First-principles data

1. monoclinic ZrO2 in P21/c, Cl on O's site next to interstitial H, charge -1, spin 1/2, on the O site with 3 Zr at a mean 2.09 Å, about C1 symmetry, nucleus: Zr with 7 O at 2.05 to 2.34 Å and 1 Cl at 3.28 Å, 4.02 Å from the atom with the most spin: PBEsol on HSE06 geometries (remark: hardly checked against measurements for such a metal; much of the isotropic part may be the PAW potential's error; the isotropic part is numerically unsure by about 3 MHz; the orbital term is left out, and may be large; the isotropic part lacks core polarization) isotropic ⁹¹Zr HFCC 5.24 MHz